Computed values

The (100) surface of Mn3B4 (space group Immm) (4.4 Å film) was studied in PBEsol+DMFT, where its maximum dynamically screened moment of a d shell in the paramagnetic state equals 3.025 Bohr magnetons and its largest instantaneous d-electron local moment equals 3.310 Bohr magnetons. Within PBEsol+DMFT, LuCrO4 (space group I41/amd) is found to have a maximum dynamically screened moment of a d shell in the paramagnetic state of 0.932 Bohr magnetons, a largest instantaneous d-electron local moment of 1.805 Bohr magnetons and a mass enhancement m*/m of 2.064. Within PBEsol+DMFT, a neutral Sr-on-Mn antisite in F2 Mn1 Sr2 Te2 (space group #115) (28 atoms/cell) is found to have a maximum dynamically screened moment of a d shell in the paramagnetic state of 4.814 Bohr magnetons and a largest instantaneous d-electron local moment of 4.834 Bohr magnetons. Cu6 O8 Sn1 (space group #225) was studied in PBEsol+DMFT, where its maximum dynamically screened moment of a d shell in the paramagnetic state equals 0.811 Bohr magnetons and its largest instantaneous d-electron local moment equals 0.927 Bohr magnetons. Within PBEsol+DMFT, Co2 Zn1 Zr3 (space group #123) is found to have a maximum dynamically screened moment of a d shell in the paramagnetic state of 0.491 Bohr magnetons and a largest instantaneous d-electron local moment of 1.508 Bohr magnetons. Tl substituting for Al in ScFe4Ga4Al4 (space group I4/mmm) (25% Tl) was studied in PBEsol+DMFT, where its maximum dynamically screened moment of a d shell in the paramagnetic state equals 1.031 Bohr magnetons and its largest instantaneous d-electron local moment equals 1.937 Bohr magnetons. Sr-site Zr in Ag1 Pd4 Sr1 (space group #216) (1 out of 4) was studied in PBEsol+DMFT, where its maximum dynamically screened moment of a d shell in the paramagnetic state equals 0.047 Bohr magnetons and its largest instantaneous d-electron local moment equals 0.631 Bohr magnetons. Within PBEsol+DMFT, Mo4 Ta1 Ti1 (space group #65) is found to have a maximum dynamically screened moment of a d shell in the paramagnetic state of 0.079 Bohr magnetons and a largest instantaneous d-electron local moment of 1.746 Bohr magnetons. Within PBEsol+DMFT, Pt2 Se4 Te2 V1 (space group #12) is found to have a maximum dynamically screened moment of a d shell in the paramagnetic state of 1.995 Bohr magnetons and a largest instantaneous d-electron local moment of 2.464 Bohr magnetons. Within PBEsol+DMFT, a (100) slab of Ge4 Mn1 Se5 (space group #79) (8.7 Å thick film) is found to have a maximum dynamically screened moment of a d shell in the paramagnetic state of 4.789 Bohr magnetons and a largest instantaneous d-electron local moment of 4.812 Bohr magnetons. A neutral missing O atom (next to 1 Nb and 1 Ta) in Nb1 O6 Sr2 Ta1 (space group #123) (30 atoms/cell) was studied in PBEsol+DMFT, where its maximum dynamically screened moment of a d shell in the paramagnetic state equals 0.325 Bohr magnetons and its largest instantaneous d-electron local moment equals 1.640 Bohr magnetons. Within PBEsol+DMFT, a 2D sheet of Mn2 S1 Se2 (space group #166) (2 layers thick) is found to have a maximum dynamically screened moment of a d shell in the paramagnetic state of 3.859 Bohr magnetons and a largest instantaneous d-electron local moment of 3.992 Bohr magnetons. Within PBEsol+DMFT, a (111) slab of Cu3Au-type TiIr3 (6.6 Å thick film) is found to have a maximum dynamically screened moment of a d shell in the paramagnetic state of 0.143 Bohr magnetons, a largest instantaneous d-electron local moment of 1.569 Bohr magnetons and a mass enhancement m*/m of 1.042. Ta-site Bi in N1 Ta1 V1 (space group #156) (1 out of 9) was studied in PBEsol+DMFT, where its maximum dynamically screened moment of a d shell in the paramagnetic state equals 0.288 Bohr magnetons and its largest instantaneous d-electron local moment equals 1.840 Bohr magnetons. Fe-site Pt (next to 8 Fe) in Fe3 Ge1 (space group #225) (4.17% Pt doping) was studied in PBEsol+DMFT, where its maximum dynamically screened moment of a d shell in the paramagnetic state equals 2.351 Bohr magnetons and its largest instantaneous d-electron local moment equals 2.611 Bohr magnetons. Within PBEsol+DMFT, the (11-20) surface of ScCo2ZnGe2 (space group P-3m1) (4.0 Å film) is found to have a maximum dynamically screened moment of a d shell in the paramagnetic state of 0.365 Bohr magnetons, a largest instantaneous d-electron local moment of 1.435 Bohr magnetons and a mass enhancement m*/m of 1.508.